Relaxed structures from a DFT study of an As dangling bond (backed by one Al, one Ga and one In) near the interface of Al2O3 on As-terminated In0.5Ga0.5As(001)

They can include metastable forms and reference structures, such as a clean host or a free molecule. Learned potentials proposed many of the starting structures, and made any amorphous part.

A reaction's end (Al58As56FGa24H5In24O81), relaxed in r2SCAN:
249
Lattice="11.849 0 0 0 11.7451 0 -0.5169 -0.4714 31.2563" pbc="T T T"
As 0.9 0.73 0.231
As 4.141 4.73 0.234
As 7.963 2.084 0.252
As 8.114 7.755 0.265
As 10.657 4.871 0.423
H 5.252 5.752 0.419
As 0.681 6.534 0.528
As 3.454 9.357 0.648
As 9.601 9.714 0.644
In 11.804 2.774 1.559
In 5.787 8.741 1.554
Ga 2.639 11.482 1.601
Ga 8.528 0.024 1.747
In 5.727 2.952 1.689
Ga 2.628 5.74 1.925
Ga 9.003 5.963 1.871
In 11.687 8.639 1.901
As 4.101 1.32 2.999
As 10.086 1.41 3.106
As 7.389 4.437 3.106
As 4.191 7.216 3.188
As 7.25 10.197 3.2
As 1.418 4.129 3.295
As 1.397 10.157 3.309
As 10.133 7.309 3.521
In 5.653 -0.056 4.629
Ga 8.69 2.856 4.566
Ga 2.852 2.74 4.665
In 5.723 5.741 4.686
Ga 2.812 8.665 4.672
In 11.59 11.65 4.662
In 11.721 5.663 4.768
Ga 8.648 8.781 4.759
As 1.425 1.319 6.114
As 7.315 1.395 6.059
As 4.173 4.225 6.141
As 10.019 4.254 6.144
As 1.455 7.21 6.149
As 7.286 7.258 6.149
As 4.126 10.181 6.131
As 10.036 10.212 6.183
Ga 8.666 -0.051 7.569
In 5.762 2.803 7.633
In 11.674 2.801 7.574
Ga 2.8 5.724 7.569
Ga 8.675 5.785 7.58
In 5.718 8.733 7.627
In 11.666 8.689 7.588
Ga 2.758 11.611 7.608
As 10.057 1.356 9.034
As 1.41 4.297 9.024
As 4.129 7.201 9.032
As 7.333 10.226 9.048
As 4.13 1.337 9.073
As 7.331 4.326 9.069
As 10.041 7.242 9.053
As 1.399 10.156 9.075
In 11.638 -0.108 10.524
Ga 2.754 2.83 10.495
Ga 8.726 2.85 10.476
In 11.638 5.741 10.488
In 5.706 5.776 10.542
Ga 2.761 8.638 10.496
Ga 8.695 8.762 10.51
In 5.756 -0.088 10.563
As 7.305 7.292 11.946
As 4.164 10.091 11.914
As 1.343 1.429 11.963
As 7.371 1.444 11.973
As 10.094 4.244 11.978
As 4.111 4.272 11.992
As 1.362 7.196 11.962
As 10.065 10.197 12.024
Ga 2.755 -0.14 13.22
Ga 8.698 5.78 13.288
Ga 2.675 5.691 13.425
Ga 8.747 0.027 13.459
In 5.775 2.878 13.479
In -0.194 8.672 13.471
In 5.752 8.727 13.521
In -0.213 2.832 13.6
As 4.16 1.22 14.676
As 9.978 7.146 14.827
As 4.005 7.183 14.822
As 1.419 10.278 14.75
As 7.356 4.478 14.893
As 7.396 10.321 14.855
As 1.403 4.278 15.105
As 10.054 1.407 15.151
Ga 8.822 8.836 16.249
Ga 2.881 8.908 16.196
Ga 2.796 2.481 16.256
In 5.686 5.913 16.344
In 5.648 -0.118 16.377
In -0.122 -0.216 16.544
Ga 8.51 2.966 16.467
In 11.511 5.783 16.468
F 8.761 -0.153 17.255
As 0.811 7.963 17.425
As 4.602 3.713 17.493
As 6.636 8.064 17.501
As 2.116 0.593 17.689
As 6.511 2.086 17.775
As 10.705 9.444 17.845
As 4.666 9.635 17.804
H 8.368 0.011 18.148
As 9.986 4.489 18.241
H 1.155 7.681 18.876
H 7.674 0.241 19.069
Al 3.119 3.866 19.426
O 1.497 4.598 19.702
Al -0.12 3.737 19.83
O 6.896 5.906 19.801
O 0.024 1.954 19.943
Al 6.947 7.862 19.908
O 9.842 11.367 19.874
Al 1.585 1.022 19.999
Al 8.653 5.705 19.968
Al 7.38 1.607 20.152
O 6.975 9.632 20.218
O 4.622 0.26 20.375
O 2.852 2.382 20.442
O 8.788 7.481 20.398
Al 10.438 1.055 20.524
O 9.069 2.25 20.51
O 3.875 5.119 20.519
Al 8.372 10.733 20.502
O 6.041 2.69 20.813
Al 5.748 10.803 20.826
Al 4.476 1.828 20.936
Al 5.508 5.748 20.864
Al 2.17 5.797 21.001
O 5.475 7.515 21.088
O 1.184 -0.124 21.25
O 7.187 0.144 21.253
O 2.675 7.473 21.401
O 11.163 3.844 21.557
O 8.747 4.938 21.594
O 0.423 6.36 21.551
Al 9.847 8.253 21.664
O -0.282 8.871 21.825
O 9.118 9.857 21.902
Al 9.319 3.286 21.994
Al 4.161 8.294 22.034
O 4.769 9.998 22.111
O 10.519 0.789 22.316
Al 0.68 10.39 22.333
O 6.243 5.117 22.395
Al 1.11 7.831 22.354
Al 6.173 3.317 22.506
O 2 4.755 22.489
O 4.326 2.635 22.577
Al 0.18 4.983 22.605
O 7.805 2.587 22.724
Al 7.93 5.88 22.917
Al 2.723 3.277 22.989
O 9.299 7.141 22.985
O 1.969 9.383 23.002
Al 9.757 10.873 23.185
Al 11.416 1.878 23.382
O 1.253 2.436 23.406
O 10.121 3.046 23.671
O 4.111 7.698 23.74
Al 4.804 10.962 23.653
O 5.892 0.752 23.791
O 11.431 10.719 23.789
Al 7.503 1.433 24.013
O 8.514 -0.004 24.057
O 1.25 7.297 24.066
O 3.544 0.505 24.181
O 7.094 7.058 24.224
O 6.057 3.182 24.34
O -0.381 5.176 24.308
O 8.304 4.86 24.399
O 6.161 10.015 24.427
Al 4.647 1.929 24.504
Al 8.824 7.683 24.627
Al 2.591 8.562 24.56
O 9.086 9.397 24.573
O 3.23 3.313 24.738
Al 5.412 7.192 24.809
Al 9.959 4.327 24.91
O 3.778 9.95 24.89
Al 7.762 10.416 25.006
O -0.075 1.379 25.059
Al 6.681 4.626 25.136
Al 1.482 2.349 25.315
O 5.128 5.498 25.325
Al 0.817 6.111 25.311
Al -0.153 -0.332 25.392
Al 3.021 -0.323 25.719
O 7.907 1.663 25.806
Al 3.631 4.635 25.896
O 1.346 10.717 25.935
O 2.458 5.875 25.959
O 9.584 6.902 25.957
Al 5.351 9.844 26.042
O 2.455 1.27 26.348
O 4.948 1.954 26.317
O 0.943 3.643 26.317
O 5.35 8.085 26.347
O 2.229 8.412 26.32
O 9.863 3.456 26.448
O 10.301 -0.008 26.488
Al 9.55 1.651 26.586
O 7.135 10.252 26.64
Al 6.575 2.311 26.783
O 6.826 4.076 26.779
O 0.294 6.702 26.901
O 4.427 11.096 26.917
Al 10.579 7.52 27.252
O 11.142 9.221 27.271
Al 1.132 9.526 27.343
O 3.515 3.842 27.511
Al 2.132 6.958 27.492
Al 3.506 2.02 27.592
Al 1.095 3.639 28.043
Al 10.628 10.795 28.001
Al 5.21 7.598 28.073
Al 9.696 3.691 28.295
O 3.835 6.503 28.255
Al 7.707 9.994 28.301
O 9.395 1.911 28.36
O 6.914 1.993 28.445
Al 6.763 4.828 28.375
O 8.427 8.436 28.373
O 0.47 11.102 28.38
O 6.594 6.563 28.453
O 1.861 2.117 28.671
O 11.343 4.08 28.735
O 1.67 5.288 28.735
O 1.774 8.426 28.666
Al 4.761 11.201 28.686
O 8.473 4.892 28.778
O 4.703 9.135 28.809
O 9.065 11.092 28.757
O 4.466 1.318 28.947
O 10.348 6.735 28.85
Al 3.62 4.884 29.023
Al 8.45 6.838 29.118
O 6.556 11.143 29.055
Al 8.024 0.791 29.224
O 2.976 11.023 29.202
O 5.44 4.077 29.25
Al 1.546 0.434 29.369
Al -0.1 5.71 29.4
Al 3.053 9.259 29.595
Al 5.694 2.336 29.725
H 9.526 9.431 30.476

A reaction's end (Al58As56FGa24H5In24O81), relaxed in r2SCAN:
249
Lattice="11.849 0 0 0 11.7451 0 -0.5169 -0.4714 31.2563" pbc="T T T"
As 0.92 0.729 0.231
As 7.946 2.07 0.238
As 4.136 4.712 0.21
As 8.12 7.747 0.263
As 10.656 4.846 0.408
H 5.245 5.736 0.395
As 0.678 6.514 0.503
As 3.473 9.357 0.639
As 9.61 9.704 0.636
In 11.812 2.762 1.563
In 5.799 8.727 1.556
Ga 2.655 11.473 1.605
Ga 8.533 0.008 1.746
In 5.731 2.944 1.687
Ga 2.631 5.721 1.909
Ga 9.013 5.945 1.864
In 11.7 8.621 1.891
As 4.118 1.306 3.009
As 10.096 1.391 3.106
As 7.4 4.421 3.11
As 4.2 7.195 3.18
As 7.268 10.176 3.208
As 1.43 4.116 3.297
As 1.409 10.138 3.307
As 10.149 7.29 3.515
Ga 8.707 2.837 4.573
In 5.675 11.672 4.638
Ga 2.866 2.727 4.673
In 5.734 5.726 4.691
Ga 2.829 8.646 4.673
In 11.606 11.631 4.666
In 11.737 5.65 4.776
Ga 8.669 8.757 4.768
As 1.446 1.297 6.124
As 7.346 1.368 6.072
As 4.151 10.155 6.138
As 4.192 4.204 6.156
As 10.043 4.23 6.154
As 1.48 7.188 6.16
As 7.307 7.231 6.16
As 10.064 10.185 6.195
Ga 8.699 -0.08 7.59
In 5.792 2.778 7.64
In 11.701 2.782 7.592
Ga 2.822 5.705 7.591
Ga 8.697 5.755 7.595
In 5.744 8.709 7.643
In 11.697 8.665 7.607
Ga 2.788 11.589 7.618
As 4.175 1.305 9.086
As 10.092 1.33 9.059
As 1.44 4.271 9.053
As 7.358 4.293 9.091
As 4.161 7.175 9.058
As 10.073 7.208 9.066
As 1.441 10.128 9.092
As 7.367 10.193 9.069
In -0.156 -0.129 10.542
Ga 2.813 2.809 10.51
Ga 8.752 2.815 10.506
In 11.656 5.709 10.524
Ga 2.803 8.619 10.531
Ga 8.728 8.72 10.531
In 5.793 -0.124 10.59
In 5.733 5.74 10.571
As 1.432 1.388 11.973
As 7.4 1.408 12.013
As 4.156 4.236 12.042
As 10.109 4.207 12.018
As 1.398 7.165 11.984
As 7.347 7.241 11.976
As 4.228 10.049 11.967
As 10.112 10.167 12.026
Ga 2.86 -0.142 13.273
Ga 8.697 5.719 13.359
Ga 8.799 -0.02 13.468
Ga 2.706 5.668 13.463
In -0.155 8.651 13.483
In -0.126 2.8 13.573
In 5.826 2.844 13.551
In 5.803 8.651 13.577
As 4.202 1.228 14.795
As 10.012 7.122 14.839
As 1.495 10.245 14.753
As 4.055 7.117 14.89
As 7.474 10.258 14.889
As 7.338 4.468 15.01
As 10.154 1.369 15.114
As 1.429 4.238 15.125
Ga 2.943 8.887 16.217
Ga 8.775 8.706 16.308
In 5.73 -0.197 16.387
Ga 2.821 2.502 16.397
Ga 8.738 3.014 16.41
In -0.03 -0.23 16.507
In -0.273 5.792 16.462
In 5.529 5.734 16.569
As 0.886 7.965 17.45
As 6.599 7.946 17.55
H 8.519 0.525 17.732
As 7.361 1.499 17.716
As 4.555 3.547 17.75
As 2.142 0.555 17.764
As 10.75 9.386 17.756
As 4.715 9.61 17.845
As 9.992 4.569 18.236
F 8.228 10.213 18.561
H 1.184 7.705 18.913
H 10.418 10.913 19.212
Al 2.995 3.967 19.433
O 9.891 -0.239 19.814
O 1.402 4.705 19.751
O 0.041 2.046 19.934
Al -0.173 3.823 19.858
O 6.846 5.891 19.862
Al 1.58 1.078 20.043
Al 8.609 5.729 19.97
Al 6.848 7.835 19.974
Al 7.452 1.789 20.137
Al 8.299 10.558 20.236
O 4.535 0.35 20.403
O 8.752 7.492 20.389
O 9.136 2.328 20.518
O 6.816 9.516 20.491
Al 10.503 1.174 20.577
O 2.742 2.494 20.591
O 3.791 5.143 20.59
O 6.077 2.793 20.725
Al 5.643 10.824 20.726
O 7.217 0.153 20.754
Al 4.473 1.973 20.788
Al 5.438 5.719 20.903
Al 2.108 5.849 21.057
O 5.37 7.464 21.122
O 1.044 -0.086 21.234
O 2.593 7.529 21.42
O 11.126 3.875 21.596
O 8.715 4.96 21.599
O 0.354 6.397 21.607
Al 9.809 8.267 21.642
O 9.147 9.925 21.739
O -0.329 8.901 21.823
Al 9.314 3.333 22.028
Al 4.101 8.32 22.031
O 4.648 10.046 22.062
O 10.474 0.833 22.316
Al 0.617 10.419 22.343
O 6.216 5.117 22.431
Al 1.045 7.869 22.388
O 4.372 2.685 22.511
Al 6.159 3.322 22.475
O 1.951 4.779 22.526
Al 0.148 5.009 22.646
O 7.782 2.555 22.651
Al 2.693 3.239 22.825
Al 7.893 5.906 22.914
O 9.256 7.171 22.97
O 1.893 9.426 23.032
Al 9.679 10.876 23.132
Al 11.384 1.895 23.398
O 1.224 2.429 23.354
Al 4.741 10.984 23.599
O 5.858 0.76 23.711
O 10.078 3.054 23.701
O 4.056 7.723 23.739
O 11.354 10.756 23.774
O 8.437 0.028 23.982
Al 7.445 1.485 24.016
O 3.504 0.529 24.146
O 1.196 7.329 24.094
O 7.057 7.078 24.215
O 6.098 3.145 24.324
O 11.421 5.197 24.337
O 8.28 4.878 24.392
O 6.099 10.034 24.379
Al 4.617 1.943 24.452
O 9.02 9.442 24.455
Al 8.782 7.724 24.603
Al 2.545 8.589 24.567
O 3.208 3.305 24.651
Al 5.364 7.192 24.785
Al 9.924 4.343 24.928
O 3.733 9.975 24.869
Al 7.697 10.45 24.94
O -0.075 1.402 25.058
Al 6.65 4.631 25.11
Al 1.497 2.375 25.257
O 5.089 5.486 25.275
Al 0.788 6.121 25.328
Al -0.185 -0.308 25.374
Al 2.989 -0.3 25.693
O 7.883 1.66 25.805
Al 3.579 4.628 25.833
O 2.441 5.902 25.947
O 9.556 6.976 25.94
O 1.312 10.734 25.917
Al 5.305 9.852 26
O 2.437 1.291 26.32
O 4.928 1.963 26.274
O 0.955 3.67 26.271
O 5.313 8.093 26.32
O 2.209 8.437 26.329
O 10.273 0.013 26.471
O 9.83 3.469 26.459
Al 9.52 1.666 26.591
O 7.114 10.246 26.586
Al 6.545 2.326 26.77
O 6.799 4.092 26.756
O 0.268 6.716 26.918
O 4.402 11.111 26.888
Al 10.549 7.552 27.252
O 11.122 9.247 27.267
Al 1.113 9.552 27.343
O 3.501 3.854 27.465
Al 2.119 6.979 27.49
Al 3.491 2.034 27.559
Al 1.085 3.652 28.005
Al 10.61 10.823 27.989
Al 5.19 7.615 28.052
O 3.818 6.522 28.249
Al 9.676 3.698 28.312
Al 7.689 10.005 28.252
O 9.375 1.917 28.366
O 6.893 2.015 28.433
Al 6.742 4.844 28.352
O 6.575 6.58 28.432
O 8.411 8.448 28.351
O 0.451 11.13 28.369
O 1.846 2.134 28.644
O 11.334 4.096 28.701
O 1.665 5.294 28.709
O 1.751 8.445 28.669
O 9.04 11.101 28.732
Al 4.741 11.21 28.654
O 8.448 4.903 28.77
O 10.322 6.748 28.842
O 4.687 9.154 28.785
O 4.45 1.331 28.915
Al 3.605 4.89 28.989
O 6.539 11.157 29.005
Al 8.427 6.852 29.108
Al 7.991 0.793 29.208
O 5.415 4.091 29.222
O 2.96 11.035 29.184
Al 1.537 0.454 29.356
Al -0.107 5.728 29.362
Al 3.042 9.273 29.588
Al 5.667 2.35 29.711
H 9.525 9.425 30.464

A reaction's end (Al58As56FGa24H5In24O81), relaxed in r2SCAN:
249
Lattice="11.849 0 0 0 11.7451 0 -0.5169 -0.4714 31.2563" pbc="T T T"
As 0.878 0.683 0.209
As 7.984 2.024 0.183
As 8.114 7.754 0.235
As 4.164 4.74 0.252
H 5.273 5.765 0.425
As 10.671 4.882 0.451
As 0.698 6.541 0.554
As 3.436 9.326 0.634
As 9.609 9.702 0.616
In 11.81 2.749 1.539
In 5.783 8.74 1.533
In 5.758 2.935 1.648
Ga 2.636 11.461 1.58
Ga 8.534 0.008 1.716
Ga 2.646 5.736 1.935
Ga 9.003 5.968 1.872
In 11.688 8.647 1.901
As 4.116 1.311 2.976
As 10.088 1.394 3.097
As 7.399 4.421 3.096
As 4.202 7.219 3.198
As 7.259 10.186 3.189
As 1.426 4.11 3.288
As 1.405 10.154 3.314
As 10.134 7.315 3.522
In 5.662 -0.061 4.614
Ga 8.703 2.846 4.561
Ga 2.869 2.728 4.653
In 5.736 5.728 4.678
Ga 2.82 8.662 4.679
In 11.596 11.646 4.66
In 11.729 5.655 4.753
Ga 8.653 8.78 4.763
As 1.441 1.309 6.114
As 7.324 1.386 6.064
As 4.187 4.213 6.144
As 10.032 4.248 6.144
As 4.141 10.178 6.136
As 1.461 7.199 6.154
As 7.298 7.244 6.152
As 10.049 10.206 6.194
Ga 8.68 -0.055 7.576
In 5.777 2.797 7.642
In 11.692 2.796 7.567
Ga 2.814 5.714 7.571
Ga 8.69 5.776 7.585
In 5.731 8.722 7.625
In 11.679 8.68 7.599
Ga 2.773 11.606 7.614
As 10.078 1.357 9.043
As 1.428 4.283 9.034
As 4.146 7.191 9.042
As 4.144 1.329 9.091
As 7.35 4.319 9.089
As 10.057 7.229 9.071
As 1.421 10.148 9.092
As 7.348 10.212 9.054
In 11.662 -0.105 10.531
Ga 2.77 2.825 10.514
Ga 8.754 2.846 10.495
In 11.655 5.72 10.5
Ga 2.787 8.628 10.512
Ga 8.707 8.753 10.521
In 5.77 -0.108 10.568
In 5.726 5.776 10.561
As 4.199 10.069 11.947
As 1.361 1.425 11.998
As 7.39 1.427 11.977
As 10.12 4.234 12.02
As 4.131 4.267 12.015
As 1.383 7.178 11.971
As 7.322 7.292 11.983
As 10.084 10.197 12.027
Ga 2.79 -0.147 13.232
Ga 8.726 5.785 13.321
Ga 2.695 5.686 13.447
Ga 8.764 0.018 13.461
In 5.803 2.863 13.484
In -0.184 8.656 13.457
In 5.782 8.719 13.591
In -0.19 2.821 13.658
As 4.208 1.197 14.694
As 1.455 10.234 14.736
As 7.377 4.464 14.906
As 4.018 7.159 14.878
As 9.996 7.172 14.858
As 7.466 10.323 14.924
As 10.04 1.374 15.192
As 1.441 4.282 15.155
Ga 2.89 8.898 16.241
Ga 2.843 2.451 16.274
Ga 8.829 8.814 16.343
In 5.68 -0.161 16.401
In 5.711 5.868 16.385
Ga 8.575 3.024 16.502
In 11.547 5.83 16.489
In -0.075 11.493 16.494
As 4.673 3.636 17.545
As 0.81 8.019 17.487
As 6.651 8.018 17.542
As 2.127 0.57 17.665
As 6.629 1.998 17.765
As 4.697 9.615 17.835
As 10.693 9.491 17.911
As 9.981 4.564 18.235
H 10.071 1.311 18.293
H 9.735 0.647 18.415
F 8.383 10.847 18.625
H 1.157 7.732 18.934
Al 3.096 3.885 19.428
O 1.493 4.666 19.67
O 0.011 2.071 19.841
Al -0.122 3.855 19.837
O 6.852 5.828 19.802
Al 1.538 1.074 19.932
Al 8.607 5.662 20.017
Al 6.894 7.79 19.965
Al 7.306 1.795 20.17
O 6.831 9.522 20.28
Al 8.314 10.572 20.331
O 4.473 0.265 20.419
O 2.784 2.402 20.396
O 8.982 2.393 20.402
Al 10.404 1.304 20.482
O 3.832 5.106 20.534
O 8.717 7.426 20.466
Al 5.638 10.777 20.682
O 9.889 11.426 20.684
O 7.139 0.151 20.802
O 5.918 2.733 20.825
Al 5.472 5.673 20.876
Al 4.364 1.831 20.979
Al 2.147 5.806 21.029
O 1.06 -0.075 21.134
O 5.433 7.428 21.101
O 2.644 7.495 21.386
O 0.41 6.389 21.539
O 11.157 3.914 21.555
O 8.682 4.883 21.62
Al 9.728 8.239 21.781
O 11.467 8.875 21.812
Al 4.155 8.27 22.011
O 8.871 9.749 21.957
O 4.717 9.982 22.046
Al 9.329 3.248 22.073
Al 0.598 10.427 22.216
O 10.366 1.414 22.307
Al 1.059 7.884 22.312
O 6.179 5.072 22.413
Al 6.118 3.282 22.542
O 1.937 4.734 22.503
Al 9.711 11.274 22.536
O 4.221 2.64 22.601
Al 0.12 5.059 22.635
O 7.759 2.509 22.676
Al 7.845 5.837 22.92
O 1.875 9.455 22.944
Al 2.649 3.292 23.106
O 9.264 7.044 23.051
O 11.268 11.008 23.472
Al 11.3 2.177 23.555
O 1.195 2.417 23.578
Al 4.79 10.952 23.58
O 5.867 0.757 23.672
O 4.06 7.695 23.717
O 8.529 -0.106 23.843
O 10.055 3.376 23.786
Al 7.511 1.33 23.963
O 1.245 7.364 24.025
O 3.527 0.496 24.159
O 7.007 7.063 24.198
O 5.992 3.162 24.344
O -0.33 5.268 24.345
O 6.164 10.025 24.35
O 8.161 4.894 24.433
Al 4.619 1.902 24.5
Al 2.55 8.615 24.495
Al 8.741 7.501 24.71
O 3.208 3.3 24.81
Al 5.346 7.186 24.802
O 3.76 9.948 24.815
O 9.068 9.136 24.94
Al 7.84 10.303 24.885
Al 9.879 4.681 25.085
Al -0.335 -0.345 25.188
O -0.357 1.481 25.197
Al 6.587 4.595 25.16
Al 0.832 6.214 25.291
Al 1.406 2.314 25.431
O 5.068 5.5 25.359
Al 2.96 -0.365 25.655
O 7.965 1.634 25.7
O 1.2 10.713 25.737
Al 3.588 4.628 25.946
O 9.627 6.518 25.913
O 2.43 5.883 25.969
Al 5.375 9.862 25.975
O 4.961 1.867 26.3
O 5.322 8.1 26.331
O 2.198 8.443 26.266
O 10.195 -0.135 26.378
O 2.415 1.202 26.364
Al 9.69 1.673 26.428
O 0.918 3.597 26.426
O 9.818 3.54 26.467
O 7.12 10.293 26.544
Al 6.617 2.235 26.712
O 6.773 4.013 26.782
O 0.283 6.718 26.896
O 4.364 11.027 26.883
Al 10.512 7.446 27.24
O 11.108 9.14 27.241
Al 1.068 9.519 27.257
O 3.528 3.797 27.533
Al 2.103 6.988 27.473
Al 3.518 1.964 27.584
Al 10.605 10.743 27.884
Al 5.171 7.57 28.049
Al 1.055 3.57 28.138
O 9.446 1.824 28.245
O 3.788 6.474 28.244
O 8.46 8.315 28.18
Al 7.729 9.913 28.163
Al 9.666 3.63 28.273
O 0.455 11.075 28.279
O 6.949 1.908 28.378
Al 6.726 4.771 28.374
O 6.548 6.515 28.438
O 1.743 8.431 28.616
Al 4.758 11.119 28.645
O 1.873 2.058 28.699
O 9.076 10.982 28.711
O 11.299 4.003 28.81
O 8.434 4.832 28.79
O 1.639 5.209 28.798
O 10.324 6.657 28.844
O 4.668 9.091 28.814
O 4.49 1.242 28.919
Al 3.567 4.852 29.034
O 6.571 11.037 28.98
Al 8.063 0.701 29.12
Al 8.425 6.774 29.085
O 2.959 10.99 29.194
Al 1.522 0.37 29.332
O 5.444 3.994 29.274
Al -0.14 5.642 29.446
Al 3.013 9.233 29.572
Al 5.737 2.248 29.662
H 9.533 9.426 30.448

A reaction's end (Al58As56FGa24H5In24O81), relaxed in r2SCAN:
249
Lattice="11.849 0 0 0 11.7451 0 -0.5169 -0.4714 31.2563" pbc="T T T"
As 0.899 0.706 0.232
As 7.968 2.056 0.215
As 4.152 4.724 0.236
As 8.13 7.761 0.252
As 10.682 4.878 0.431
H 5.263 5.75 0.398
As 0.708 6.54 0.526
As 9.626 9.713 0.626
As 3.463 9.346 0.652
In 5.806 8.74 1.545
In -0.025 2.766 1.551
Ga 2.656 11.476 1.597
Ga 8.547 0.02 1.733
In 5.756 2.947 1.671
Ga 2.653 5.738 1.927
Ga 9.023 5.966 1.869
In 11.714 8.645 1.895
As 4.132 1.315 2.994
As 10.109 1.403 3.102
As 7.416 4.429 3.103
As 4.221 7.213 3.19
As 7.282 10.186 3.196
As 1.443 4.12 3.292
As 1.424 10.154 3.316
As 10.162 7.31 3.515
In 5.69 -0.059 4.623
Ga 8.724 2.851 4.566
Ga 2.886 2.737 4.662
In 5.756 5.736 4.686
Ga 2.847 8.662 4.675
In 11.619 11.651 4.664
In 11.752 5.661 4.763
Ga 8.684 8.776 4.762
As 1.466 1.312 6.119
As 7.359 1.382 6.063
As 4.21 4.216 6.148
As 10.061 4.247 6.148
As 4.171 10.175 6.134
As 1.494 7.2 6.152
As 7.329 7.245 6.154
As 10.079 10.202 6.192
Ga 8.715 -0.061 7.579
In -0.125 2.801 7.58
In 5.81 2.794 7.631
Ga 2.841 5.719 7.578
Ga 8.72 5.773 7.588
In 5.77 8.729 7.629
In 11.717 8.682 7.597
Ga 2.809 11.609 7.613
As 10.114 1.347 9.044
As 1.462 4.289 9.045
As 4.188 7.192 9.037
As 4.193 1.327 9.084
As 7.379 4.308 9.081
As 10.095 7.229 9.062
As 1.462 10.145 9.084
As 7.384 10.216 9.064
In -0.136 -0.107 10.53
Ga 2.832 2.832 10.507
Ga 8.777 2.83 10.489
In -0.17 5.726 10.512
Ga 2.84 8.639 10.507
Ga 8.753 8.748 10.518
In 5.811 -0.1 10.585
In 5.754 5.758 10.553
As 1.448 1.41 11.967
As 7.425 1.432 12.005
As 10.133 4.217 12.002
As 4.184 4.261 12.035
As 1.448 7.176 11.952
As 7.367 7.267 11.956
As 4.247 10.073 11.96
As 10.131 10.194 12.022
Ga 2.873 -0.121 13.267
Ga 8.712 5.735 13.318
In -0.083 8.685 13.426
Ga 8.821 0.015 13.47
In 5.859 2.876 13.54
Ga 2.738 5.691 13.459
In -0.112 2.815 13.573
In 5.831 8.674 13.56
As 4.233 1.253 14.768
As 10.127 7.083 14.757
As 1.485 10.295 14.755
As 4.066 7.179 14.881
As 7.503 10.27 14.889
As 7.373 4.508 14.999
As 10.16 1.407 15.132
As 1.461 4.251 15.108
Ga 9.069 8.801 16.103
Ga 2.922 8.93 16.213
In 5.733 -0.163 16.387
Ga 2.858 2.526 16.376
Ga 8.756 3.069 16.439
In -0.035 -0.189 16.549
In -0.219 5.792 16.479
In 5.527 5.751 16.513
As 0.887 7.991 17.433
As 6.531 8.012 17.57
As 2.164 0.576 17.733
H 8.557 0.63 17.739
As 7.352 1.549 17.722
As 4.583 3.594 17.719
As 10.775 9.442 17.832
As 4.655 9.676 17.862
H 7.663 9.449 18.092
As 10.015 4.616 18.248
F 8.129 10.321 18.45
H 1.214 7.73 18.889
Al 3.009 3.963 19.413
O 1.414 4.705 19.747
O 9.758 -0.224 19.903
O 0.005 2.05 19.87
Al -0.16 3.828 19.873
O 6.864 5.891 19.862
Al 1.547 1.082 20.005
Al 8.629 5.746 20.006
Al 6.841 7.822 20.005
Al 7.428 1.801 20.156
Al 8.331 10.626 20.319
O 4.494 0.317 20.412
Al 10.405 1.214 20.45
O 8.737 7.515 20.448
O 6.855 9.54 20.424
O 9.081 2.435 20.488
O 2.748 2.471 20.485
O 3.799 5.142 20.572
Al 5.632 10.816 20.723
O 7.155 0.168 20.793
Al 4.427 1.932 20.831
O 6.028 2.767 20.75
Al 5.447 5.695 20.895
Al 2.123 5.84 21.054
O 5.396 7.45 21.148
O 1.049 -0.073 21.216
O 2.603 7.525 21.412
O 11.165 3.844 21.625
O 8.725 4.965 21.622
O 0.369 6.385 21.602
Al 9.769 8.294 21.749
O -0.347 8.887 21.826
O 9.088 9.939 21.863
Al 4.109 8.301 22.044
Al 9.308 3.332 22.07
O 4.68 10.015 22.067
O 10.437 1.047 22.272
Al 0.625 10.413 22.297
O 6.201 5.079 22.418
Al 1.044 7.868 22.372
O 4.323 2.662 22.531
Al 6.143 3.281 22.5
O 1.977 4.793 22.539
O 7.778 2.507 22.672
Al 0.164 5.014 22.66
Al 2.707 3.284 22.949
Al 7.852 5.877 22.921
Al 9.748 11.207 22.887
O 9.204 7.155 23.034
O 1.894 9.431 23.009
Al 11.368 2.056 23.41
O 1.235 2.457 23.412
Al 4.768 10.958 23.608
O 5.867 0.74 23.712
O 4.042 7.701 23.746
O 11.312 10.835 23.66
O 10.062 3.185 23.76
O 8.476 -0.074 23.986
Al 7.473 1.401 24.018
O 1.207 7.349 24.084
O 3.517 0.503 24.161
O 6.052 3.14 24.334
O -0.37 5.214 24.346
O 7.004 6.998 24.275
O 8.222 4.857 24.386
O 6.126 10.003 24.384
Al 4.621 1.912 24.481
Al 2.539 8.595 24.558
O 3.216 3.287 24.716
Al 8.739 7.538 24.729
Al 5.321 7.166 24.825
O 9.015 9.196 24.9
O 3.743 9.954 24.86
O -0.144 1.422 25.049
Al 9.898 4.543 25.035
Al 7.757 10.326 24.972
Al 6.613 4.622 25.121
Al -0.229 -0.315 25.3
Al 1.463 2.341 25.306
O 5.052 5.466 25.324
Al 0.811 6.151 25.32
Al 2.97 -0.338 25.688
O 7.909 1.645 25.776
O 1.264 10.699 25.85
Al 3.567 4.601 25.895
O 9.618 6.576 25.926
O 2.435 5.88 25.967
Al 5.316 9.848 26.008
O 2.418 1.244 26.335
O 4.932 1.914 26.294
O 0.95 3.623 26.33
O 5.296 8.085 26.346
O 2.208 8.42 26.322
O 10.269 -0.016 26.445
Al 9.563 1.674 26.55
O 9.821 3.493 26.479
O 7.058 10.285 26.609
Al 6.563 2.292 26.749
O 6.787 4.062 26.764
O 0.278 6.699 26.918
O 4.361 11.066 26.907
Al 10.524 7.456 27.236
O 11.098 9.165 27.242
Al 1.08 9.509 27.313
O 3.497 3.807 27.507
Al 2.108 6.96 27.501
Al 3.488 1.98 27.577
Al 10.594 10.759 27.931
Al 1.07 3.602 28.054
Al 5.17 7.585 28.069
O 8.428 8.37 28.244
Al 7.686 9.948 28.228
O 9.385 1.877 28.338
Al 9.665 3.666 28.311
O 3.801 6.484 28.263
O 0.437 11.065 28.341
O 6.901 1.952 28.408
Al 6.728 4.808 28.363
O 6.556 6.546 28.451
O 1.841 2.077 28.667
O 1.65 5.245 28.747
O 1.736 8.417 28.661
O 9.041 11.036 28.709
Al 4.738 11.158 28.67
O 11.32 4.043 28.751
O 8.431 4.865 28.793
O 10.318 6.691 28.847
O 4.668 9.116 28.815
O 4.455 1.28 28.931
Al 3.588 4.855 29.017
O 6.543 11.088 29.036
Al 8.422 6.81 29.103
Al 8.007 0.738 29.176
O 5.42 4.039 29.242
O 2.946 11.002 29.203
Al 1.513 0.395 29.347
Al -0.122 5.676 29.406
Al 3.015 9.243 29.592
Al 5.69 2.296 29.691
H 9.545 9.431 30.455
